Calculated properties

formula & symmetry & theory & remark & result & experimental value \\
\hline
BaZn2Si2 & I4/mmm & r2SCAN meta-GGA & metallic, and in good metals electrons carry most of the heat & electronic thermal conductivity by Wiedemann Franz at 300 K 31 W/(m K); bulk over shear modulus 1.35; longitudinal sound speed 5.05 km/s; transverse sound speed 3.08 km/s; mean sound speed 3.40 km/s; Debye temperature 371 K; minimum lattice thermal conductivity 0.83 W/(m K) & - \\
Mg4Ir7As6 & Im-3m & r2SCAN meta-GGA & metallic, and in good metals electrons carry most of the heat & electronic thermal conductivity by Wiedemann Franz at 300 K 7.4 W/(m K); bulk over shear modulus 2.43; longitudinal sound speed 4.78 km/s; transverse sound speed 2.46 km/s; mean sound speed 2.76 km/s; Debye temperature 328 K; minimum lattice thermal conductivity 0.86 W/(m K) & - \\
CaYAgIn & F-43m & r2SCAN meta-GGA & metallic, and in good metals electrons carry most of the heat & electronic thermal conductivity by Wiedemann Franz at 300 K 23 W/(m K); bulk over shear modulus 2.39; longitudinal sound speed 3.86 km/s; transverse sound speed 2.00 km/s; mean sound speed 2.24 km/s; Debye temperature 226 K; minimum lattice thermal conductivity 0.50 W/(m K) & - \\
VTaSi & Pnma & r2SCAN meta-GGA & metallic, and in good metals electrons carry most of the heat & electronic thermal conductivity by Wiedemann Franz at 300 K 29 W/(m K); bulk over shear modulus 1.69; longitudinal sound speed 6.31 km/s; transverse sound speed 3.63 km/s; mean sound speed 4.03 km/s; Debye temperature 492 K; minimum lattice thermal conductivity 1.3 W/(m K) & - \\
MgNiZn & Imma & r2SCAN meta-GGA & metallic, and in good metals electrons carry most of the heat & electronic thermal conductivity by Wiedemann Franz at 300 K 91 W/(m K); bulk over shear modulus 1.93; longitudinal sound speed 5.59 km/s; transverse sound speed 3.10 km/s; mean sound speed 3.45 km/s; Debye temperature 425 K; minimum lattice thermal conductivity 1.1 W/(m K) & - \\
Al$_2$Pt$_4$ScY & P$\bar{6}$m2 & r2SCAN meta-GGA & metallic, and in good metals electrons carry most of the heat & electronic thermal conductivity by Wiedemann Franz at 300 K 39 W/(m K); bulk over shear modulus 2.86; longitudinal sound speed 4.39 km/s; transverse sound speed 2.15 km/s; mean sound speed 2.41 km/s; Debye temperature 275 K; minimum lattice thermal conductivity 0.71 W/(m K) & - \\
AgAu & I41/amd & r2SCAN meta-GGA & metallic, and in good metals electrons carry most of the heat & electronic thermal conductivity by Wiedemann Franz at 300 K 240 W/(m K); bulk over shear modulus 4.35; longitudinal sound speed 3.38 km/s; transverse sound speed 1.42 km/s; mean sound speed 1.60 km/s; Debye temperature 184 K; minimum lattice thermal conductivity 0.51 W/(m K) & - \\
Ba3CaMg2 & P4/mmm & r2SCAN meta-GGA & metallic, and in good metals electrons carry most of the heat & electronic thermal conductivity by Wiedemann Franz at 300 K 13 W/(m K); bulk over shear modulus 1.52; longitudinal sound speed 3.00 km/s; transverse sound speed 1.78 km/s; mean sound speed 1.97 km/s; Debye temperature 163 K; minimum lattice thermal conductivity 0.28 W/(m K) & - \\
SrCaCu2 & Amm2 & r2SCAN meta-GGA & metallic, and in good metals electrons carry most of the heat & electronic thermal conductivity by Wiedemann Franz at 300 K 53 W/(m K); bulk over shear modulus 1.90; longitudinal sound speed 3.68 km/s; transverse sound speed 2.05 km/s; mean sound speed 2.28 km/s; Debye temperature 229 K; minimum lattice thermal conductivity 0.49 W/(m K) & - \\
Al$_3$AgLa$_3$Ge$_2$ & P$\bar{6}$2m & r2SCAN meta-GGA & metallic, and in good metals electrons carry most of the heat & electronic thermal conductivity by Wiedemann Franz at 300 K 4.4 W/(m K); bulk over shear modulus 2.78; longitudinal sound speed 4.21 km/s; transverse sound speed 2.08 km/s; mean sound speed 2.33 km/s; Debye temperature 243 K; minimum lattice thermal conductivity 0.57 W/(m K) & - \\
Zr$_4$C$_3$N & R$\bar{3}$m & r2SCAN meta-GGA & metallic, and in good metals electrons carry most of the heat & electronic thermal conductivity by Wiedemann Franz at 300 K 52 W/(m K); bulk over shear modulus 1.31; longitudinal sound speed 8.44 km/s; transverse sound speed 5.19 km/s; mean sound speed 5.73 km/s; Debye temperature 728 K; minimum lattice thermal conductivity 1.9 W/(m K) & - \\
Sc3Zn4Si2 & P-62m & r2SCAN meta-GGA & metallic, and in good metals electrons carry most of the heat & electronic thermal conductivity by Wiedemann Franz at 300 K 20 W/(m K); bulk over shear modulus 1.31; longitudinal sound speed 6.37 km/s; transverse sound speed 3.91 km/s; mean sound speed 4.32 km/s; Debye temperature 506 K; minimum lattice thermal conductivity 1.2 W/(m K) & - \\
Sn$_2$Al$_2$Ba$_3$ & Immm & r2SCAN meta-GGA & metallic, and in good metals electrons carry most of the heat & electronic thermal conductivity by Wiedemann Franz at 300 K 7.6 W/(m K); bulk over shear modulus 1.53; longitudinal sound speed 3.68 km/s; transverse sound speed 2.18 km/s; mean sound speed 2.41 km/s; Debye temperature 217 K; minimum lattice thermal conductivity 0.41 W/(m K) & - \\
SnCa$_4$P & P4/mmm & r2SCAN meta-GGA & metallic, and in good metals electrons carry most of the heat & electronic thermal conductivity by Wiedemann Franz at 300 K 17 W/(m K); bulk over shear modulus 1.65; longitudinal sound speed 5.07 km/s; transverse sound speed 2.94 km/s; mean sound speed 3.26 km/s; Debye temperature 310 K; minimum lattice thermal conductivity 0.62 W/(m K) & - \\
La5BiTe4 & I4/mmm & r2SCAN+rVV10 & metallic, and in good metals electrons carry most of the heat & electronic thermal conductivity by Wiedemann Franz at 300 K (r2SCAN) 24 W/(m K); bulk over shear modulus 2.18; longitudinal sound speed 3.73 km/s; transverse sound speed 1.99 km/s; mean sound speed 2.22 km/s; Debye temperature 204 K; minimum lattice thermal conductivity 0.41 W/(m K) & - \\
ThRhSi3 & I4mm & r2SCAN meta-GGA & metallic, and in good metals electrons carry most of the heat & electronic thermal conductivity by Wiedemann Franz at 300 K 24 W/(m K); bulk over shear modulus 2.10; longitudinal sound speed 5.36 km/s; transverse sound speed 2.89 km/s; mean sound speed 3.23 km/s; Debye temperature 370 K; minimum lattice thermal conductivity 0.92 W/(m K) & - \\
YLaS$_2$ & R$\bar{3}$m & r2SCAN meta-GGA & metallic, and in good metals electrons carry most of the heat & electronic thermal conductivity by Wiedemann Franz at 300 K 35 W/(m K); bulk over shear modulus 1.98; longitudinal sound speed 5.40 km/s; transverse sound speed 2.96 km/s; mean sound speed 3.30 km/s; Debye temperature 345 K; minimum lattice thermal conductivity 0.77 W/(m K) & - \\
GaZnPtRh & Pmmm & r2SCAN meta-GGA & metallic, and in good metals electrons carry most of the heat & electronic thermal conductivity by Wiedemann Franz at 300 K 86 W/(m K); bulk over shear modulus 2.68; longitudinal sound speed 4.84 km/s; transverse sound speed 2.41 km/s; mean sound speed 2.71 km/s; Debye temperature 336 K; minimum lattice thermal conductivity 0.93 W/(m K) & - \\
Ru$_3$Ta & Pm$\bar{3}$m & r2SCAN meta-GGA & metallic, and in good metals electrons carry most of the heat & electronic thermal conductivity by Wiedemann Franz at 300 K 57 W/(m K); bulk over shear modulus 2.18; longitudinal sound speed 5.91 km/s; transverse sound speed 3.15 km/s; mean sound speed 3.52 km/s; Debye temperature 430 K; minimum lattice thermal conductivity 1.1 W/(m K) & - \\
CrTlTe$_2$ & P$\bar{3}$m1 & r2SCAN+rVV10 & metallic, and in good metals electrons carry most of the heat & electronic thermal conductivity by Wiedemann Franz at 300 K (PBEsol) 4.9 W/(m K); bulk over shear modulus 1.97; longitudinal sound speed 3.15 km/s; transverse sound speed 1.73 km/s; mean sound speed 1.93 km/s; Debye temperature 188 K; minimum lattice thermal conductivity 0.40 W/(m K) & - \\
Al$_3$Rh$_4$Ti & P4/mmm & r2SCAN meta-GGA & metallic, and in good metals electrons carry most of the heat & electronic thermal conductivity by Wiedemann Franz at 300 K (PBEsol) 39 W/(m K); bulk over shear modulus 2.90; longitudinal sound speed 6.15 km/s; transverse sound speed 2.99 km/s; mean sound speed 3.35 km/s; Debye temperature 418 K; minimum lattice thermal conductivity 1.2 W/(m K) & - \\
NiCoLaAs$_2$ & P4/nmm & r2SCAN meta-GGA & metallic, and in good metals electrons carry most of the heat & electronic thermal conductivity by Wiedemann Franz at 300 K 20 W/(m K); bulk over shear modulus 2.02; longitudinal sound speed 5.18 km/s; transverse sound speed 2.83 km/s; mean sound speed 3.16 km/s; Debye temperature 367 K; minimum lattice thermal conductivity 0.92 W/(m K) & - \\
CuPt$_3$Ca$_2$ & R$\bar{3}$m & r2SCAN meta-GGA & metallic, and in good metals electrons carry most of the heat & electronic thermal conductivity by Wiedemann Franz at 300 K 39 W/(m K); bulk over shear modulus 2.31; longitudinal sound speed 4.27 km/s; transverse sound speed 2.24 km/s; mean sound speed 2.50 km/s; Debye temperature 284 K; minimum lattice thermal conductivity 0.71 W/(m K) & - \\
SnPd$_2$La$_2$ & Immm & r2SCAN meta-GGA & metallic, and in good metals electrons carry most of the heat & electronic thermal conductivity by Wiedemann Franz at 300 K 15 W/(m K); bulk over shear modulus 3.05; longitudinal sound speed 3.76 km/s; transverse sound speed 1.80 km/s; mean sound speed 2.02 km/s; Debye temperature 207 K; minimum lattice thermal conductivity 0.49 W/(m K) & - \\
Y2HfN3 & P-3m1 & r2SCAN meta-GGA & metallic, and in good metals electrons carry most of the heat & electronic thermal conductivity by Wiedemann Franz at 300 K 47 W/(m K); bulk over shear modulus 1.36; longitudinal sound speed 7.02 km/s; transverse sound speed 4.28 km/s; mean sound speed 4.73 km/s; Debye temperature 592 K; minimum lattice thermal conductivity 1.5 W/(m K) & - \\
Ir$_4$CaSi$_3$ & P4/mmm & r2SCAN meta-GGA & metallic, and in good metals electrons carry most of the heat & electronic thermal conductivity by Wiedemann Franz at 300 K 62 W/(m K); bulk over shear modulus 2.07; longitudinal sound speed 5.10 km/s; transverse sound speed 2.76 km/s; mean sound speed 3.08 km/s; Debye temperature 365 K; minimum lattice thermal conductivity 0.94 W/(m K) & - \\
L12 Pt3In & Pm-3m & r2SCAN meta-GGA & metallic, and in good metals electrons carry most of the heat & electronic thermal conductivity by Wiedemann Franz at 300 K 35 W/(m K); bulk over shear modulus 3.26; longitudinal sound speed 4.15 km/s; transverse sound speed 1.94 km/s; mean sound speed 2.18 km/s; Debye temperature 257 K; minimum lattice thermal conductivity 0.70 W/(m K) & Debye temperature 272 K (Cu3Au type, calorimetric, extrapolated to 0 K) \\
MgIn & P4/mmm & r2SCAN meta-GGA & metallic, and in good metals electrons carry most of the heat & electronic thermal conductivity by Wiedemann Franz at 300 K 140 W/(m K); bulk over shear modulus 2.46; longitudinal sound speed 3.78 km/s; transverse sound speed 1.94 km/s; mean sound speed 2.18 km/s; Debye temperature 229 K; minimum lattice thermal conductivity 0.53 W/(m K) & - \\
MgSi$_2$ & R$\bar{3}$m & r2SCAN meta-GGA & metallic, and in good metals electrons carry most of the heat & electronic thermal conductivity by Wiedemann Franz at 300 K 23 W/(m K); bulk over shear modulus 1.71; longitudinal sound speed 7.34 km/s; transverse sound speed 4.21 km/s; mean sound speed 4.68 km/s; Debye temperature 520 K; minimum lattice thermal conductivity 1.2 W/(m K) & - \\
Nb$_2$TaSi$_6$ & C222 & r2SCAN meta-GGA & metallic, and in good metals electrons carry most of the heat & electronic thermal conductivity by Wiedemann Franz at 300 K 24 W/(m K); bulk over shear modulus 1.22; longitudinal sound speed 7.61 km/s; transverse sound speed 4.76 km/s; mean sound speed 5.24 km/s; Debye temperature 640 K; minimum lattice thermal conductivity 1.6 W/(m K) & - \\
Zr$_4$N$_3$ & I4/mmm & r2SCAN meta-GGA & metallic, and in good metals electrons carry most of the heat & electronic thermal conductivity by Wiedemann Franz at 300 K 16 W/(m K); bulk over shear modulus 2.52; longitudinal sound speed 6.90 km/s; transverse sound speed 3.52 km/s; mean sound speed 3.94 km/s; Debye temperature 488 K; minimum lattice thermal conductivity 1.3 W/(m K) & - \\
AgCuHf$_4$ & P4/mmm & r2SCAN meta-GGA & metallic, and in good metals electrons carry most of the heat & electronic thermal conductivity by Wiedemann Franz at 300 K 18 W/(m K); bulk over shear modulus 2.13; longitudinal sound speed 3.97 km/s; transverse sound speed 2.14 km/s; mean sound speed 2.38 km/s; Debye temperature 264 K; minimum lattice thermal conductivity 0.63 W/(m K) & - \\